According to r2SCAN+rVV10, K3SbS3 in P213 (remark: without LO-TO splitting) has an ω_max(Γ) of 344 cm-1.
According to r2SCAN+U, trigonal CaFeTeO6 in P312 (remark: without LO-TO splitting) has an ω_max(Γ) of 695 cm-1.
At the r2SCAN+U level, monoclinic Ca2TiVO6 in P21/c (remark: has imaginary modes; without LO-TO splitting) shows an ω_max(Γ) of 806 cm-1.
At the DFT (r2SCAN) level, orthorhombic Ba3SrO4 in Cmmm (remark: without LO-TO splitting) shows an ω_max(Γ) of 417 cm-1.
At the r2SCAN+rVV10 level, Rb2P2S6 in Immm (remark: without LO-TO splitting) shows an ω_max(Γ) of 665 cm-1.
At the r2SCAN+U level, tetragonal SnVO4 in I41md (remark: without LO-TO splitting) shows an ω_max(Γ) of 796 cm-1.
At the r2SCAN+U level, triclinic CuCr2O6 in P-1 (remark: without LO-TO splitting) shows an ω_max(Γ) of 928 cm-1.
At the r2SCAN+U level, rhombohedral CuCrF6 in R-3 (remark: without LO-TO splitting) shows an ω_max(Γ) of 534 cm-1.
According to r2SCAN+U, hexagonal Li8CoO6 in P63cm (remark: without LO-TO splitting) has an ω_max(Γ) of 729 cm-1.
According to DFT (r2SCAN), calcite-type InBO3 (remark: without LO-TO splitting) has an ω_max(Γ) of 1239 cm-1.
According to DFT (r2SCAN), cubic ZrNi4Sn in F-43m (remark: without LO-TO splitting) has an ω_max(Γ) of 347 cm-1.
According to DFT (r2SCAN), triclinic K2Ca4USi4O16 in P-1 (remark: without LO-TO splitting) has an ω_max(Γ) of 1059 cm-1.